{"compound": "ordered Ga0.75Al0.25Sb", "space_group": "Pmm2, No. 25", "system": "V_{Ga}^{0} (site 1 of 2), 32-site supercell, all Δμ = 0 relative to the elemental phases", "method": "LDA", "remark": "doubtful", "E_f [eV]": 2.23}
{"compound": "Ti7NiSi8", "space_group": "Cm, No. 8", "system": "V_{Ti}^{0} (site 4 of 5), 32-site supercell, all Δμ = 0 relative to the elemental phases", "method": "PET-OMAD-S (machine-learned potential)", "E_f [eV]": 3.04}
{"compound": "InGaAl2N4", "space_group": "Pm", "system": "neutral In vacancy, 32-atom cell, from the pure elements", "method": "GGA-PBEsol", "E_f [eV]": 5.85}
{"compound": "MnNiP", "space_group": "P-62m", "system": "neutral Mn-on-Ni antisite, 27-atom cell, from the pure elements", "method": "GGA-PBE", "E_f [eV]": -0.14}
{"compound": "ordered CoGe0.25Si0.75", "space_group": "R3, No. 146", "system": "H_{i}^{0}, 32-site supercell, all Δμ = 0 relative to the elemental phases", "method": "PET-OMAD-S (machine-learned potential)", "E_f [eV]": 0.69}
{"compound": "Be3ZnO4", "space_group": "Amm2, No. 38", "system": "Be_{Zn}^{0}, 32-site supercell, all Δμ = 0 relative to the elemental phases", "method": "PET-OMat-S (machine-learned potential)", "E_f [eV]": -2.99}
{"compound": "Ta3NbC4", "space_group": "P-6m2", "system": "neutral Ta vacancy (site 2 of 2), 32-atom cell, from the pure elements", "method": "LDA", "remark": "doubtful: it includes the strain energy of another functional's geometry", "E_f [eV]": 4.90}
{"compound": "Al6As5Sb", "space_group": "P3m1", "system": "neutral As interstitial, 36-atom cell, from the pure elements", "method": "GGA-PBE", "E_f [eV]": 2.63}
{"compound": "Cs3NbO8", "space_group": "I-42m, No. 121", "system": "V_{Cs}^{0} (12-fold site), 48-site supercell, all Δμ = 0 relative to the elemental phases", "method": "LDA", "remark": "doubtful: it includes the strain energy of another functional's geometry", "E_f [eV]": 4.30}
{"compound": "Cd3HgZnSe5", "space_group": "Cm, No. 8", "system": "V_{Se}^{0} (site 6 of 6), 40-site supercell, all Δμ = 0 relative to the elemental phases", "method": "LDA", "remark": "doubtful: it includes the strain energy of another functional's geometry", "E_f [eV]": 2.21}
{"compound": "InGaAlAs3", "space_group": "P3m1, No. 156", "system": "Al_{As}^{0} (next to 3 Al and 1 Ga), 24-site supercell, all Δμ = 0 relative to the elemental phases", "method": "GGA-PBE", "remark": "doubtful", "E_f [eV]": 2.74}
{"compound": "Al5P2As3", "space_group": "Imm2", "system": "neutral P-on-As antisite (site 1 of 2), 30-atom cell, from the pure elements", "method": "MACE-MPA-0 (machine-learned potential)", "E_f [eV]": -0.27}
{"compound": "FeSi-type OsSi", "space_group": "P2_13, No. 198", "system": "Os_{Si}^{0}, 32-atom supercell, Si-rich conditions", "method": "GGA-PBE", "E_f [eV]": 4.00}
{"compound": "Li2ScAg2", "space_group": "C2/m, No. 12", "system": "Li_{Ag}^{0}, 30-site supercell, all Δμ = 0 relative to the elemental phases", "method": "PET-OMat-S (machine-learned potential)", "E_f [eV]": 0.65}
{"compound": "CuPt-ordered In0.5Ga0.5P", "space_group": "R3m, No. 160", "system": "Ga_{In}^{0}, 28-site supercell, all Δμ = 0 relative to the elemental phases", "method": "PET-OMAD-S (machine-learned potential)", "E_f [eV]": -0.49}
{"compound": "Y2ScAlN4", "space_group": "P2/m", "system": "neutral Y vacancy (site 1 of 2), 32-atom cell, from the pure elements", "method": "MACE-MPA-0 (machine-learned potential)", "E_f [eV]": 5.82}